Calculated properties

WC gives a V_Ni^0 center in Sc2RuNi (Fm-3m) (32 atoms per supercell) a DOS within ~0.4 eV of EF of 0.494 states/eV per atom.

r²SCAN gives dicopper tin trisulfide (Cu2SnS3) (Cmc21) (remark: doubtful: the gap is so narrow that the bands may be crossed or inverted) a calculated direct band gap of 0.050 eV.

MS1 predicts that Rb2KCu3AsP (R3m) has a volume per atom of 26.5 Å^3/atom.

r²SCAN predicts that a (0 1 0) slab of Co6Al5Ge (Cmmm) (12.0 Å thin film) (remark: doubtful) has a surface energy of 2.16 J/m2.

HSE gives ordered HfTa2.5Nb0.5C3 (Cm) (closely spaced dopants) (remark: doubtful: it includes the strain energy of another functional's geometry) a defect pairing energy (negative when pairing is favourable) of 0.077 eV.

GGA-PBEsol predicts that MoIr5Al4 (P4/mmm) has a B0 of 263 GPa.

HSE predicts that a (10-10) slab of SrPt2Ge (P63/mmc) (7.5 Å thin film) has a vacuum work function of 3.47 eV.

r²SCAN+SOC gives a Hg_Zn center in Nb3Zn (Pm-3n) (1 in every 8 substituted) a DOS within ~0.4 eV of EF of 1.163 states/eV per atom.